Computed values

r²SCAN+U predicts that CsCuO8Ru2 in R-3 has a Cu quadrupolar coupling constant CQ (absolute value) of 2.59 MHz, a highest ν_NQR(Cu) of 1.29 MHz, an EFG tensor eigenvalue Vzz for Ru of 5.16 ×10²¹ V/m², a (Vxx − Vyy)/Vzz at the Ru site of 0.00, a Ru quadrupolar coupling constant CQ (absolute value) of 57.4 MHz and a highest ν_NQR(Ru) of 17.2 MHz. r2SCAN meta-GGA predicts that MAX-phase CGaTi2 has a Ga quadrupolar coupling constant CQ (absolute value) of 65.3 MHz, a highest ν_NQR(Ga) of 32.7 MHz, an EFG tensor eigenvalue Vzz for C of 0.26 ×10²¹ V/m² and a (Vxx − Vyy)/Vzz at the C site of 0.00. r2SCAN meta-GGA predicts that MgO3Zr in Pnma has a Zr quadrupolar coupling constant CQ (absolute value) of 33.8 MHz and a highest ν_NQR(Zr) of 10.0 MHz. r2SCAN meta-GGA predicts that LaScSi in P4/nmm has a Sc quadrupolar coupling constant CQ (absolute value) of 3.55 MHz, a highest ν_NQR(Sc) of 0.761 MHz, an EFG tensor eigenvalue Vzz for Si of 0.36 ×10²¹ V/m² and a (Vxx − Vyy)/Vzz at the Si site of 0.00. r²SCAN+rVV10 gives Cl6HgRb2Tc in C2/m a Tc quadrupolar coupling constant CQ (absolute value) of 1.43 MHz and a highest ν_NQR(Tc) of 0.221 MHz. r²SCAN+rVV10 predicts that Br2Cl2ORbTa in C2 has a Cl quadrupolar coupling constant CQ (absolute value) of 18.3 MHz and a highest ν_NQR(Cl) of 9.33 MHz. r2SCAN meta-GGA gives AlCuHfNi in P-6m2 a Cu quadrupolar coupling constant CQ (absolute value) of 1.66 MHz, a highest ν_NQR(Cu) of 0.831 MHz, an EFG tensor eigenvalue Vzz for Al of 3.82 ×10²¹ V/m², a (Vxx − Vyy)/Vzz at the Al site of 0.00, an Al quadrupolar coupling constant CQ (absolute value) of 13.5 MHz and a highest ν_NQR(Al) of 4.06 MHz. r2SCAN meta-GGA predicts that K2ZrSi3O9 in P63/m has a Zr quadrupolar coupling constant CQ (absolute value) of 6.21 MHz, a highest ν_NQR(Zr) of 1.86 MHz, an EFG tensor eigenvalue Vzz for Si of 3.18 ×10²¹ V/m² and a (Vxx − Vyy)/Vzz at the Si site of 0.95.